| formula | space group | case | theory | remark | result | expt. |
|---|---|---|---|---|---|---|
| ordered Mg0.5Zn0.5F2 | Cmmm | temperature: 300 | HSE06 | - | phonon thermal conductivity in the direction of highest conductivity at 300 K from HSE06 Boltzmann transport calculations 12.83 W m⁻¹ K⁻¹; mean lattice contribution to the thermal conductivity at 300 K with all elements monoisotopic (Boltzmann equation, HSE06) 9.76 W m⁻¹ K⁻¹; proportion of heat-carrying phonon scattering due to 4-phonon interactions at 300 K (Peierls-Boltzmann equation, HSE06 hybrid functional) 8.0 %; phonon mean free path at 50% cumulative lattice thermal conductivity at 300 K (BTE, HSE06) 13.8 nm; lattice thermal conductivity κ_a at 300 K (Boltzmann transport, HSE06 hybrid functional) 7.95 W m⁻¹ K⁻¹; lattice thermal conductivity along the b axis at 300 K from the Boltzmann transport equation with HSE06 8.14 W m⁻¹ K⁻¹ | - |
| Cs2Cd3Te4 | Ibam | temperature: 300 | HSE06 | - | phonon thermal conductivity in the direction of highest conductivity at 300 K from HSE06 Boltzmann transport calculations 0.41 W m⁻¹ K⁻¹; mean lattice contribution to the thermal conductivity at 300 K with all elements monoisotopic (Boltzmann equation, HSE06) 0.35 W m⁻¹ K⁻¹; proportion of heat-carrying phonon scattering due to 4-phonon interactions at 300 K (Peierls-Boltzmann equation, HSE06 hybrid functional) 23.3 %; phonon mean free path at 50% cumulative lattice thermal conductivity at 300 K (BTE, HSE06) 7.8 nm; lattice thermal conductivity κ_a at 300 K (Boltzmann transport, HSE06 hybrid functional) 0.41 W m⁻¹ K⁻¹; lattice thermal conductivity along the b axis at 300 K from the Boltzmann transport equation with HSE06 0.39 W m⁻¹ K⁻¹ | - |
| SrLaAlSiO6 | F-43m | temperature: 300 | HSE06 | - | phonon thermal conductivity in the direction of highest conductivity at 300 K from HSE06 Boltzmann transport calculations 12.38 W m⁻¹ K⁻¹; mean lattice contribution to the thermal conductivity at 300 K with all elements monoisotopic (Boltzmann equation, HSE06) 12.42 W m⁻¹ K⁻¹; proportion of heat-carrying phonon scattering due to 4-phonon interactions at 300 K (Peierls-Boltzmann equation, HSE06 hybrid functional) 6.0 %; phonon mean free path at 50% cumulative lattice thermal conductivity at 300 K (BTE, HSE06) 25.5 nm; lattice thermal conductivity κ_a at 300 K (Boltzmann transport, HSE06 hybrid functional) 12.38 W m⁻¹ K⁻¹; lattice thermal conductivity along the b axis at 300 K from the Boltzmann transport equation with HSE06 12.38 W m⁻¹ K⁻¹ | - |
| Pt2SnO6 | C2/m | temperature: 300 | HSE06 | - | phonon thermal conductivity in the direction of highest conductivity at 300 K from HSE06 Boltzmann transport calculations 113.25 W m⁻¹ K⁻¹; mean lattice contribution to the thermal conductivity at 300 K with all elements monoisotopic (Boltzmann equation, HSE06) 61.45 W m⁻¹ K⁻¹; proportion of heat-carrying phonon scattering due to 4-phonon interactions at 300 K (Peierls-Boltzmann equation, HSE06 hybrid functional) 6.2 %; phonon mean free path at 50% cumulative lattice thermal conductivity at 300 K (BTE, HSE06) 127.0 nm; lattice thermal conductivity κ_a at 300 K (Boltzmann transport, HSE06 hybrid functional) 39.20 W m⁻¹ K⁻¹; lattice thermal conductivity along the b axis at 300 K from the Boltzmann transport equation with HSE06 113.25 W m⁻¹ K⁻¹ | - |
| CuBe2CoO4 | P-3m1 | temperature: 300 | HSE06 | - | phonon thermal conductivity in the direction of highest conductivity at 300 K from HSE06 Boltzmann transport calculations 155.81 W m⁻¹ K⁻¹; mean lattice contribution to the thermal conductivity at 300 K with all elements monoisotopic (Boltzmann equation, HSE06) 129.66 W m⁻¹ K⁻¹; proportion of heat-carrying phonon scattering due to 4-phonon interactions at 300 K (Peierls-Boltzmann equation, HSE06 hybrid functional) 5.4 %; phonon mean free path at 50% cumulative lattice thermal conductivity at 300 K (BTE, HSE06) 84.3 nm; lattice thermal conductivity κ_a at 300 K (Boltzmann transport, HSE06 hybrid functional) 155.81 W m⁻¹ K⁻¹; lattice thermal conductivity along the b axis at 300 K from the Boltzmann transport equation with HSE06 155.81 W m⁻¹ K⁻¹ | - |
| TlLaS2 | R-3m | temperature: 300 | HSE06 | - | phonon thermal conductivity in the direction of highest conductivity at 300 K from HSE06 Boltzmann transport calculations 1.43 W m⁻¹ K⁻¹; mean lattice contribution to the thermal conductivity at 300 K with all elements monoisotopic (Boltzmann equation, HSE06) 1.14 W m⁻¹ K⁻¹; proportion of heat-carrying phonon scattering due to 4-phonon interactions at 300 K (Peierls-Boltzmann equation, HSE06 hybrid functional) 27.0 %; phonon mean free path at 50% cumulative lattice thermal conductivity at 300 K (BTE, HSE06) 5.5 nm; lattice thermal conductivity κ_a at 300 K (Boltzmann transport, HSE06 hybrid functional) 1.43 W m⁻¹ K⁻¹; lattice thermal conductivity along the b axis at 300 K from the Boltzmann transport equation with HSE06 1.43 W m⁻¹ K⁻¹ | - |
| YCuO3 | Pnma | temperature: 300 | HSE06 | - | phonon thermal conductivity in the direction of highest conductivity at 300 K from HSE06 Boltzmann transport calculations 12.74 W m⁻¹ K⁻¹; mean lattice contribution to the thermal conductivity at 300 K with all elements monoisotopic (Boltzmann equation, HSE06) 8.58 W m⁻¹ K⁻¹; proportion of heat-carrying phonon scattering due to 4-phonon interactions at 300 K (Peierls-Boltzmann equation, HSE06 hybrid functional) 4.6 %; phonon mean free path at 50% cumulative lattice thermal conductivity at 300 K (BTE, HSE06) 25.2 nm; lattice thermal conductivity κ_a at 300 K (Boltzmann transport, HSE06 hybrid functional) 5.23 W m⁻¹ K⁻¹; lattice thermal conductivity along the b axis at 300 K from the Boltzmann transport equation with HSE06 12.74 W m⁻¹ K⁻¹ | - |
| Cu2Nb4O11 | Cc | temperature: 300 | HSE06 | - | phonon thermal conductivity in the direction of highest conductivity at 300 K from HSE06 Boltzmann transport calculations 2.68 W m⁻¹ K⁻¹; mean lattice contribution to the thermal conductivity at 300 K with all elements monoisotopic (Boltzmann equation, HSE06) 2.22 W m⁻¹ K⁻¹; proportion of heat-carrying phonon scattering due to 4-phonon interactions at 300 K (Peierls-Boltzmann equation, HSE06 hybrid functional) 11.2 %; phonon mean free path at 50% cumulative lattice thermal conductivity at 300 K (BTE, HSE06) 7.0 nm; lattice thermal conductivity κ_a at 300 K (Boltzmann transport, HSE06 hybrid functional) 1.81 W m⁻¹ K⁻¹; lattice thermal conductivity along the b axis at 300 K from the Boltzmann transport equation with HSE06 2.29 W m⁻¹ K⁻¹ | - |
| CaMg5Bi4 | P-3m1 | temperature: 300 | HSE06 | - | phonon thermal conductivity in the direction of highest conductivity at 300 K from HSE06 Boltzmann transport calculations 1.27 W m⁻¹ K⁻¹; mean lattice contribution to the thermal conductivity at 300 K with all elements monoisotopic (Boltzmann equation, HSE06) 1.24 W m⁻¹ K⁻¹; proportion of heat-carrying phonon scattering due to 4-phonon interactions at 300 K (Peierls-Boltzmann equation, HSE06 hybrid functional) 15.0 %; phonon mean free path at 50% cumulative lattice thermal conductivity at 300 K (BTE, HSE06) 10.8 nm; lattice thermal conductivity κ_a at 300 K (Boltzmann transport, HSE06 hybrid functional) 1.21 W m⁻¹ K⁻¹; lattice thermal conductivity along the b axis at 300 K from the Boltzmann transport equation with HSE06 1.21 W m⁻¹ K⁻¹ | - |
| FeAuO2 | R-3m | temperature: 300 | HSE06 | without scattering by spins, k-mesh untested | phonon thermal conductivity in the direction of highest conductivity at 300 K from HSE06 Boltzmann transport calculations 30.30 W m⁻¹ K⁻¹; mean lattice contribution to the thermal conductivity at 300 K with all elements monoisotopic (Boltzmann equation, HSE06) 19.99 W m⁻¹ K⁻¹; lattice thermal conductivity κ_a at 300 K (Boltzmann transport, HSE06 hybrid functional) 14.79 W m⁻¹ K⁻¹; lattice thermal conductivity along the b axis at 300 K from the Boltzmann transport equation with HSE06 14.79 W m⁻¹ K⁻¹; HSE06 κ_ph(300 K) along the crystallographic c axis from the Peierls–Boltzmann equation 30.30 W m⁻¹ K⁻¹ | - |
| AlV3O6F2 | Pmma | temperature: 300 | HSE06 | without scattering by spins | phonon thermal conductivity in the direction of highest conductivity at 300 K from HSE06 Boltzmann transport calculations 33.36 W m⁻¹ K⁻¹; mean lattice contribution to the thermal conductivity at 300 K with all elements monoisotopic (Boltzmann equation, HSE06) 19.25 W m⁻¹ K⁻¹; lattice thermal conductivity κ_a at 300 K (Boltzmann transport, HSE06 hybrid functional) 19.94 W m⁻¹ K⁻¹; lattice thermal conductivity along the b axis at 300 K from the Boltzmann transport equation with HSE06 33.36 W m⁻¹ K⁻¹; HSE06 κ_ph(300 K) along the crystallographic c axis from the Peierls–Boltzmann equation 4.32 W m⁻¹ K⁻¹ | - |
| Bi2Ti4O11 | C2/c | temperature: 300 | HSE06 | - | phonon thermal conductivity in the direction of highest conductivity at 300 K from HSE06 Boltzmann transport calculations 3.26 W m⁻¹ K⁻¹; mean lattice contribution to the thermal conductivity at 300 K with all elements monoisotopic (Boltzmann equation, HSE06) 2.75 W m⁻¹ K⁻¹; proportion of heat-carrying phonon scattering due to 4-phonon interactions at 300 K (Peierls-Boltzmann equation, HSE06 hybrid functional) 7.9 %; phonon mean free path at 50% cumulative lattice thermal conductivity at 300 K (BTE, HSE06) 6.7 nm; lattice thermal conductivity κ_a at 300 K (Boltzmann transport, HSE06 hybrid functional) 2.62 W m⁻¹ K⁻¹; lattice thermal conductivity along the b axis at 300 K from the Boltzmann transport equation with HSE06 3.26 W m⁻¹ K⁻¹ | - |
| RaPbF6 | P21/c | - | HSE06 | - | phonon thermal conductivity in the direction of highest conductivity at 300 K from HSE06 Boltzmann transport calculations 0.84 W m⁻¹ K⁻¹ | - |
| ordered Mg0.25Zn0.75O | P63mc | temperature: 300 | HSE06 | - | phonon thermal conductivity in the direction of highest conductivity at 300 K from HSE06 Boltzmann transport calculations 36.36 W m⁻¹ K⁻¹; mean lattice contribution to the thermal conductivity at 300 K with all elements monoisotopic (Boltzmann equation, HSE06) 36.07 W m⁻¹ K⁻¹; proportion of heat-carrying phonon scattering due to 4-phonon interactions at 300 K (Peierls-Boltzmann equation, HSE06 hybrid functional) 7.4 %; phonon mean free path at 50% cumulative lattice thermal conductivity at 300 K (BTE, HSE06) 212.9 nm; lattice thermal conductivity κ_a at 300 K (Boltzmann transport, HSE06 hybrid functional) 32.37 W m⁻¹ K⁻¹; lattice thermal conductivity along the b axis at 300 K from the Boltzmann transport equation with HSE06 32.37 W m⁻¹ K⁻¹ | - |
| BaZn2Ga2N4 | P42/m | temperature: 300 | HSE06 | - | phonon thermal conductivity in the direction of highest conductivity at 300 K from HSE06 Boltzmann transport calculations 9.98 W m⁻¹ K⁻¹; mean lattice contribution to the thermal conductivity at 300 K with all elements monoisotopic (Boltzmann equation, HSE06) 6.72 W m⁻¹ K⁻¹; proportion of heat-carrying phonon scattering due to 4-phonon interactions at 300 K (Peierls-Boltzmann equation, HSE06 hybrid functional) 8.0 %; phonon mean free path at 50% cumulative lattice thermal conductivity at 300 K (BTE, HSE06) 43.8 nm; lattice thermal conductivity κ_a at 300 K (Boltzmann transport, HSE06 hybrid functional) 4.87 W m⁻¹ K⁻¹; lattice thermal conductivity along the b axis at 300 K from the Boltzmann transport equation with HSE06 4.87 W m⁻¹ K⁻¹ | - |
| Mg4CuAg3Sb4 | Cc | temperature: 300 | HSE06 | k-mesh untested | phonon thermal conductivity in the direction of highest conductivity at 300 K from HSE06 Boltzmann transport calculations 0.69 W m⁻¹ K⁻¹; mean lattice contribution to the thermal conductivity at 300 K with all elements monoisotopic (Boltzmann equation, HSE06) 0.68 W m⁻¹ K⁻¹; lattice thermal conductivity κ_a at 300 K (Boltzmann transport, HSE06 hybrid functional) 0.68 W m⁻¹ K⁻¹; lattice thermal conductivity along the b axis at 300 K from the Boltzmann transport equation with HSE06 0.69 W m⁻¹ K⁻¹; HSE06 κ_ph(300 K) along the crystallographic c axis from the Peierls–Boltzmann equation 0.67 W m⁻¹ K⁻¹ | - |
| wurtzite BeS | - | temperature: 300 | HSE06 | - | phonon thermal conductivity in the direction of highest conductivity at 300 K from HSE06 Boltzmann transport calculations 136.40 W m⁻¹ K⁻¹; mean lattice contribution to the thermal conductivity at 300 K with all elements monoisotopic (Boltzmann equation, HSE06) 143.98 W m⁻¹ K⁻¹; proportion of heat-carrying phonon scattering due to 4-phonon interactions at 300 K (Peierls-Boltzmann equation, HSE06 hybrid functional) 4.8 %; phonon mean free path at 50% cumulative lattice thermal conductivity at 300 K (BTE, HSE06) 190.3 nm; lattice thermal conductivity κ_a at 300 K (Boltzmann transport, HSE06 hybrid functional) 136.40 W m⁻¹ K⁻¹; lattice thermal conductivity along the b axis at 300 K from the Boltzmann transport equation with HSE06 136.40 W m⁻¹ K⁻¹ | - |
| Na2ZnSn4Ge | Cc | temperature: 300 | HSE06 | - | phonon thermal conductivity in the direction of highest conductivity at 300 K from HSE06 Boltzmann transport calculations 0.92 W m⁻¹ K⁻¹; mean lattice contribution to the thermal conductivity at 300 K with all elements monoisotopic (Boltzmann equation, HSE06) 0.89 W m⁻¹ K⁻¹; four-phonon contribution to the total scattering rate of heat-carrying phonons at 300 K (HSE06) 16 %; phonon mean free path at 50% cumulative lattice thermal conductivity at 300 K (BTE, HSE06) 29.3 nm; lattice thermal conductivity κ_a at 300 K (Boltzmann transport, HSE06 hybrid functional) 0.92 W m⁻¹ K⁻¹; lattice thermal conductivity along the b axis at 300 K from the Boltzmann transport equation with HSE06 0.92 W m⁻¹ K⁻¹ | - |
| LaSiO2N | P4/mmm | temperature: 300, grain: 20 | HSE06 | - | phonon thermal conductivity in the direction of highest conductivity at 300 K from HSE06 Boltzmann transport calculations 12.18 W m⁻¹ K⁻¹; mean lattice contribution to the thermal conductivity at 300 K with all elements monoisotopic (Boltzmann equation, HSE06) 11.03 W m⁻¹ K⁻¹; proportion of heat-carrying phonon scattering due to 4-phonon interactions at 300 K (Peierls-Boltzmann equation, HSE06 hybrid functional) 7.0 %; phonon mean free path at 50% cumulative lattice thermal conductivity at 300 K (BTE, HSE06) 12.4 nm; lattice thermal conductivity κ_a at 300 K (Boltzmann transport, HSE06 hybrid functional) 10.42 W m⁻¹ K⁻¹; lattice thermal conductivity along the b axis at 300 K from the Boltzmann transport equation with HSE06 10.42 W m⁻¹ K⁻¹ | - |
| wurtzite GaN | P63mc | temperature: 300 | HSE06 | - | phonon thermal conductivity in the direction of highest conductivity at 300 K from HSE06 Boltzmann transport calculations 236.66 W m⁻¹ K⁻¹; mean lattice contribution to the thermal conductivity at 300 K with all elements monoisotopic (Boltzmann equation, HSE06) 318.69 W m⁻¹ K⁻¹; proportion of heat-carrying phonon scattering due to 4-phonon interactions at 300 K (Peierls-Boltzmann equation, HSE06 hybrid functional) 5.5 %; phonon mean free path at 50% cumulative lattice thermal conductivity at 300 K (BTE, HSE06) 353.7 nm; lattice thermal conductivity κ_a at 300 K (Boltzmann transport, HSE06 hybrid functional) 236.66 W m⁻¹ K⁻¹; lattice thermal conductivity along the b axis at 300 K from the Boltzmann transport equation with HSE06 236.66 W m⁻¹ K⁻¹ | thermal conductivity = 2 W/(cm K) (single crystal, 1e+18 carriers per cm³, in the basal plane, 298 K, n-type, laser flash) |
| ZnSiF6 | R-3 | temperature: 300 | HSE06 | - | phonon thermal conductivity in the direction of highest conductivity at 300 K from HSE06 Boltzmann transport calculations 3.98 W m⁻¹ K⁻¹; mean lattice contribution to the thermal conductivity at 300 K with all elements monoisotopic (Boltzmann equation, HSE06) 3.27 W m⁻¹ K⁻¹; proportion of heat-carrying phonon scattering due to 4-phonon interactions at 300 K (Peierls-Boltzmann equation, HSE06 hybrid functional) 21.2 %; phonon mean free path at 50% cumulative lattice thermal conductivity at 300 K (BTE, HSE06) 14.9 nm; lattice thermal conductivity κ_a at 300 K (Boltzmann transport, HSE06 hybrid functional) 2.89 W m⁻¹ K⁻¹; lattice thermal conductivity along the b axis at 300 K from the Boltzmann transport equation with HSE06 2.89 W m⁻¹ K⁻¹ | - |
| Cs2RbCa2Mo2O8(AsO4) | C2/c | temperature: 300 | HSE06 | - | phonon thermal conductivity in the direction of highest conductivity at 300 K from HSE06 Boltzmann transport calculations 0.88 W m⁻¹ K⁻¹; mean lattice contribution to the thermal conductivity at 300 K with all elements monoisotopic (Boltzmann equation, HSE06) 0.72 W m⁻¹ K⁻¹; proportion of heat-carrying phonon scattering due to 4-phonon interactions at 300 K (Peierls-Boltzmann equation, HSE06 hybrid functional) 26.3 %; phonon mean free path at 50% cumulative lattice thermal conductivity at 300 K (BTE, HSE06) 3.1 nm; lattice thermal conductivity κ_a at 300 K (Boltzmann transport, HSE06 hybrid functional) 0.77 W m⁻¹ K⁻¹; lattice thermal conductivity along the b axis at 300 K from the Boltzmann transport equation with HSE06 0.58 W m⁻¹ K⁻¹ | - |
| ThMgAsN | P4/nmm | temperature: 300 | HSE06 | - | phonon thermal conductivity in the direction of highest conductivity at 300 K from HSE06 Boltzmann transport calculations 15.18 W m⁻¹ K⁻¹; mean lattice contribution to the thermal conductivity at 300 K with all elements monoisotopic (Boltzmann equation, HSE06) 11.21 W m⁻¹ K⁻¹; proportion of heat-carrying phonon scattering due to 4-phonon interactions at 300 K (Peierls-Boltzmann equation, HSE06 hybrid functional) 6.2 %; phonon mean free path at 50% cumulative lattice thermal conductivity at 300 K (BTE, HSE06) 26.7 nm; lattice thermal conductivity κ_a at 300 K (Boltzmann transport, HSE06 hybrid functional) 15.18 W m⁻¹ K⁻¹; lattice thermal conductivity along the b axis at 300 K from the Boltzmann transport equation with HSE06 15.18 W m⁻¹ K⁻¹ | - |
| YCo3O6 | C2/c | - | HSE06 | - | phonon thermal conductivity in the direction of highest conductivity at 300 K from HSE06 Boltzmann transport calculations 41.06 W m⁻¹ K⁻¹ | - |
| periclase (MgO) | - | temperature: 300 | HSE06 | - | phonon thermal conductivity in the direction of highest conductivity at 300 K from HSE06 Boltzmann transport calculations 54.28 W m⁻¹ K⁻¹; mean lattice contribution to the thermal conductivity at 300 K with all elements monoisotopic (Boltzmann equation, HSE06) 60.99 W m⁻¹ K⁻¹; proportion of heat-carrying phonon scattering due to 4-phonon interactions at 300 K (Peierls-Boltzmann equation, HSE06 hybrid functional) 10.5 %; phonon mean free path at 50% cumulative lattice thermal conductivity at 300 K (BTE, HSE06) 41.8 nm; lattice thermal conductivity κ_a at 300 K (Boltzmann transport, HSE06 hybrid functional) 54.28 W m⁻¹ K⁻¹; lattice thermal conductivity along the b axis at 300 K from the Boltzmann transport equation with HSE06 54.28 W m⁻¹ K⁻¹ | thermal conductivity = 36 W/(m K) (cubic) |
| Ir2S3 | Pbcn | temperature: 300 | HSE06 | - | phonon thermal conductivity in the direction of highest conductivity at 300 K from HSE06 Boltzmann transport calculations 46.16 W m⁻¹ K⁻¹; mean lattice contribution to the thermal conductivity at 300 K with all elements monoisotopic (Boltzmann equation, HSE06) 42.16 W m⁻¹ K⁻¹; proportion of heat-carrying phonon scattering due to 4-phonon interactions at 300 K (Peierls-Boltzmann equation, HSE06 hybrid functional) 3.1 %; phonon mean free path at 50% cumulative lattice thermal conductivity at 300 K (BTE, HSE06) 176.3 nm; lattice thermal conductivity κ_a at 300 K (Boltzmann transport, HSE06 hybrid functional) 32.79 W m⁻¹ K⁻¹; lattice thermal conductivity along the b axis at 300 K from the Boltzmann transport equation with HSE06 46.16 W m⁻¹ K⁻¹ | - |
| Ba2HgS3 | Pnma | temperature: 300 | HSE06 | - | phonon thermal conductivity in the direction of highest conductivity at 300 K from HSE06 Boltzmann transport calculations 1.43 W m⁻¹ K⁻¹; mean lattice contribution to the thermal conductivity at 300 K with all elements monoisotopic (Boltzmann equation, HSE06) 1.03 W m⁻¹ K⁻¹; proportion of heat-carrying phonon scattering due to 4-phonon interactions at 300 K (Peierls-Boltzmann equation, HSE06 hybrid functional) 8.6 %; phonon mean free path at 50% cumulative lattice thermal conductivity at 300 K (BTE, HSE06) 17.9 nm; lattice thermal conductivity κ_a at 300 K (Boltzmann transport, HSE06 hybrid functional) 0.88 W m⁻¹ K⁻¹; lattice thermal conductivity along the b axis at 300 K from the Boltzmann transport equation with HSE06 1.43 W m⁻¹ K⁻¹ | - |
| MoO(SO4) | P4/n | temperature: 300 | HSE06 | without scattering by spins | phonon thermal conductivity in the direction of highest conductivity at 300 K from HSE06 Boltzmann transport calculations 15.78 W m⁻¹ K⁻¹; mean lattice contribution to the thermal conductivity at 300 K with all elements monoisotopic (Boltzmann equation, HSE06) 14.38 W m⁻¹ K⁻¹; lattice thermal conductivity κ_a at 300 K (Boltzmann transport, HSE06 hybrid functional) 15.78 W m⁻¹ K⁻¹; lattice thermal conductivity along the b axis at 300 K from the Boltzmann transport equation with HSE06 15.78 W m⁻¹ K⁻¹; HSE06 κ_ph(300 K) along the crystallographic c axis from the Peierls–Boltzmann equation 10.75 W m⁻¹ K⁻¹ | - |
| Be2BPN4 | I-4 | - | HSE06 | - | phonon thermal conductivity in the direction of highest conductivity at 300 K from HSE06 Boltzmann transport calculations 304.13 W m⁻¹ K⁻¹ | - |
| VCoGe | F-43m | temperature: 300 | HSE06 | - | phonon thermal conductivity in the direction of highest conductivity at 300 K from HSE06 Boltzmann transport calculations 35.09 W m⁻¹ K⁻¹; mean lattice contribution to the thermal conductivity at 300 K with all elements monoisotopic (Boltzmann equation, HSE06) 37.60 W m⁻¹ K⁻¹; proportion of heat-carrying phonon scattering due to 4-phonon interactions at 300 K (Peierls-Boltzmann equation, HSE06 hybrid functional) 3.6 %; phonon mean free path at 50% cumulative lattice thermal conductivity at 300 K (BTE, HSE06) 58.7 nm; lattice thermal conductivity κ_a at 300 K (Boltzmann transport, HSE06 hybrid functional) 35.09 W m⁻¹ K⁻¹; lattice thermal conductivity along the b axis at 300 K from the Boltzmann transport equation with HSE06 35.09 W m⁻¹ K⁻¹ | - |
| MgZr(BO3)2 | R-3 | temperature: 300 | HSE06 | - | phonon thermal conductivity in the direction of highest conductivity at 300 K from HSE06 Boltzmann transport calculations 9.36 W m⁻¹ K⁻¹; mean lattice contribution to the thermal conductivity at 300 K with all elements monoisotopic (Boltzmann equation, HSE06) 8.83 W m⁻¹ K⁻¹; proportion of heat-carrying phonon scattering due to 4-phonon interactions at 300 K (Peierls-Boltzmann equation, HSE06 hybrid functional) 5.0 %; phonon mean free path at 50% cumulative lattice thermal conductivity at 300 K (BTE, HSE06) 27.7 nm; lattice thermal conductivity κ_a at 300 K (Boltzmann transport, HSE06 hybrid functional) 9.36 W m⁻¹ K⁻¹; lattice thermal conductivity along the b axis at 300 K from the Boltzmann transport equation with HSE06 9.36 W m⁻¹ K⁻¹ | - |
| BaMgMn2O6 | P-31m | temperature: 300 | HSE06 | without scattering by spins | phonon thermal conductivity in the direction of highest conductivity at 300 K from HSE06 Boltzmann transport calculations 15.70 W m⁻¹ K⁻¹; mean lattice contribution to the thermal conductivity at 300 K with all elements monoisotopic (Boltzmann equation, HSE06) 12.01 W m⁻¹ K⁻¹; lattice thermal conductivity κ_a at 300 K (Boltzmann transport, HSE06 hybrid functional) 15.70 W m⁻¹ K⁻¹; lattice thermal conductivity along the b axis at 300 K from the Boltzmann transport equation with HSE06 15.70 W m⁻¹ K⁻¹; HSE06 κ_ph(300 K) along the crystallographic c axis from the Peierls–Boltzmann equation 3.66 W m⁻¹ K⁻¹ | - |